Computed values

CTe2 (Cmce) was studied in DFT-LDA (remark: doubtful: it relaxed to a cell whose proportions differ from the given one's by over 8%; without LO-TO splitting), where its highest-frequency Γ mode without LO–TO splitting equals 1004 cm-1. rhombohedral Au$_2$Pb$_5$ (R$\bar{3}$m) was studied in HSE06 hybrid DFT, where its electronic density of states near the Fermi level (within about 0.2 eV) equals 0.434 states/eV per atom. Within r2SCAN meta-GGA, monoclinic scandium oxide fluoride ((001)-plane biaxial strain: -1%) is found to have a calculated smallest direct gap of 5.186 eV. SrCaCuO2F2 (Cmcm) was studied in SevenNet-0 (machine-learned potential) (remark: without LO-TO splitting), where its highest-frequency Γ mode without LO–TO splitting equals 481 cm-1. orthorhombic CaGa$_2$Te$_4$ (Cccm) was studied in PET-OMat-S (machine-learned potential), where its ΔE$_f$ equals -0.69 eV/atom. Within DFT (PBEsol), CaO8SrY4 (No. 216) (-0.8% biaxial strain in the (001) plane) (remark: doubtful) is found to have a hole effective mass m$_h$* harmonically averaged over directions of 1.524 m₀. Within DFT (PBEsol), hexagonal TiSiC$_2$ (P6$_3$mc) (remark: without LO-TO splitting) is found to have a highest-frequency Γ mode without LO–TO splitting of 791 cm-1. Within DFT-LDA, NiAs-type TiSb (P63/mmc) is found to have a wavenumber of the lowest-lying optical phonon at the Brillouin zone centre (negative if imaginary) of 145.7 cm-1. Within HSE06 hybrid DFT, orthorhombic Zr$_3$Nb$_3$Ir$_2$ (Pmm2) is found to have a bulk modulus B of 191 GPa. Within PBEsol+SOC, rhombohedral Mg$_2$MoInO$_6$ (R3) is found to have a largest on-site spin moment of 0.773 μB and a maximum absolute site-resolved orbital moment m$_{orb}$ of 0.112 μB. orthorhombic WMo$_3$S$_2$Te$_6$ (Imm2) ((010)-plane biaxial strain: +1.5%) was studied in rev-vdW-DF2, where its cell volume per atom equals 24.3 A^3/atom. trigonal Pd$_9$AuSn$_2$ (P$\bar{3}$m1) (with the lattice vectors of Ni$_9$AuSn$_2$) was studied in DFT (PBEsol), where its calculated energy gap equals 0.00 eV. Within r2SCAN meta-GGA, tetragonal TaAlCo$_4$Mo$_2$ (P$\bar{4}$m2) is found to have a ΔE$_f$ of 0.17 eV/atom. monoclinic Cu$_2$In$_2$Te$_3$S (C2) was studied in HSEsol, where its calculated energy gap equals 0.92 eV. triclinic C$_{14}$H$_{10}$Br$_4$FeS$_9$ (P$\bar{1}$) (at 2 GPa) was studied in rVV10+SOC, where its largest on-site spin moment equals 3.597 μB and its maximum absolute site-resolved orbital moment m$_{orb}$ equals 0.071 μB. Within DFT (PBEsol), triclinic FInO3Se (P-1, No. 2) is found to have an absorption edge at α = 10 μm⁻¹ of 4.246 eV, a reflectivity at 589 nm of 11.24 %, a real refractive index (589 nm) of 2.008, an extinction coefficient k at 589 nm of 0.000, a real refractive index (193 nm) of 1.977 and an extinction coefficient k at 193 nm of 0.972.